Simulation summary

r2SCAN run on Ta3AsSe3 (No. 176) finished: reflectance (450 nm) = 35 %, reflectance (550 nm) = 41 %, reflectance (633 nm) = 43 %, reflectance (650 nm) = 44 %
r2SCAN+rVV10 run on Cs4K2BiP (cesium potassium bismuth phosphide) (No. 187) finished: nearest neighbours (K–Bi) = 3.49 Å, nearest neighbours (K–P) = 3.49 Å, nearest neighbours (Cs–Cs) = 3.70 Å, nearest neighbours (Cs–P) = 3.77 Å
HSE06 run on BaDyFe4O7 (barium dysprosium iron oxide) (No. 4) (remark: 4f moments left out) finished: sizes of the largest moments within atomic spheres (Fe) = 3.75 μB, sizes of the largest moments within atomic spheres (O) = 0.20 μB
r2SCAN run on SrCaGa2 (Cmcm) finished: colour CIELAB (L*) = 77, colour CIELAB (a*) = -2, colour CIELAB (b*) = 13, colour CIELAB (C*) = 13